DFT results

At the hybrid DFT (HSE06) level, a sheet of silicon monophosphide shows a CBM depth below vacuum of 3.96 eV.

At the DFT (LDA) level, the (11-20) surface plane of rubidium hexafluorohafnate(IV) (space group P-3m1) (12.2 Å thick) shows a CBM depth below vacuum of 1.69 eV.

According to hybrid DFT (HSE06), the (010) surface plane of MnOF₂ (space group P2₁/c) (7.4 Å thick) has a CBM depth below vacuum of 5.66 eV.

According to hybrid DFT (HSE06), the (100) surface plane of ordered Ga₀.₂Al₀.₈As₀.₄Sb₀.₆ (space group I-4m2) (8.4 Å thick) has a CBM depth below vacuum of 3.95 eV.

According to WC, the (010) surface plane of strontium titanium trioxide (space group P2₁/m) (7.7 Å thick) has a CBM depth below vacuum of 1.07 eV. In the lab, SrTiO3 (Pm-3m) shows an electron affinity of 3.9 eV.

According to hybrid DFT (HSE06), the (001) surface of BaCrO4 (space group Cmcm) (4.0 Å film) has a CBM depth below vacuum of 3.25 eV.

At the hybrid DFT (HSE06) level, the (110) surface of antifluorite Rb2O (space group Fm-3m) (14.2 Å film) shows a CBM depth below vacuum of 0.96 eV.

At the r2SCAN+D3(BJ) level, a sheet of V₂Sn₃S₁₀ (space group C2/m) (2 monolayers) shows a CBM depth below vacuum of 6.33 eV.

According to DFT (r2SCAN), the (11-20) surface plane of LiTl₂GaF₆ (space group P-3m1) (8.8 Å thick) has a CBM depth below vacuum of 2.16 eV.

According to r2SCAN+D3(BJ), the (11-20) surface plane of KScO₂ (space group P6₃/mmc) (4.8 Å thick) has a CBM depth below vacuum of 0.94 eV.

At the DFT (LDA) level, the (110) surface plane of InBN₂ (space group I-42d) (9.5 Å thick) shows a CBM depth below vacuum of 4.38 eV.

According to MGGAC, the (001) surface of CsTl2NbTe4 (space group I-42m) (18.0 Å film) has a CBM depth below vacuum of 3.69 eV.

According to vdW-DF-cx, the (010) surface plane of thallic fluoride (space group Pnma) (3.5 Å thick) has a CBM depth below vacuum of 6.91 eV.

According to DFT (LDA), the (100) surface of Cd3Zn2S3Te2 (space group I-4m2) (6.3 Å film) has a CBM depth below vacuum of 4.36 eV.

According to hybrid DFT (HSE06), the (001) surface of BaTiS4 (space group C2/c) (8.3 Å film) has a CBM depth below vacuum of 3.38 eV.

At the N12 level, the (100) surface plane of ordered In₀.₄Al₀.₆N (space group C2) (7.3 Å thick) shows a CBM depth below vacuum of 3.30 eV.

At the DFT (r2SCAN) level, the (100) surface of Ag2GeO3 (space group Cmc21) (14.5 Å film) shows a CBM depth below vacuum of 5.23 eV.

At the rMS-RPBEl level, a sheet of tin monoarsenide (space group R3m) (3 monolayers) shows a CBM depth below vacuum of 4.27 eV.

According to HSE06@PBE, the (100) surface plane of TeSe₅ (space group C2) (21.1 Å thick) has a CBM depth below vacuum of 4.84 eV.

At the HISS level, a sheet of ordered GaTe₀.₃₇₅Se₀.₆₂₅ (remark: doubtful) shows a CBM depth below vacuum of 3.62 eV.

According to optB86b-vdW, the (010) surface plane of SiGe₂N₄ (space group P2₁/m) (4.5 Å thick) has a CBM depth below vacuum of 5.58 eV.

According to DFT (r2SCAN), the (110) surface plane of HfWO₄ (space group I4₁md) (9.6 Å thick) has a CBM depth below vacuum of 4.27 eV.

At the HSE06+D3(BJ) level, a sheet of PoBiBr (space group P3m1) (2 monolayers) (remark: doubtful) shows a CBM depth below vacuum of 3.67 eV.

At the hybrid DFT (HSE06) level, the (010) surface plane of SrHOI (space group Pnma) (4.2 Å thick) shows a CBM depth below vacuum of 1.64 eV.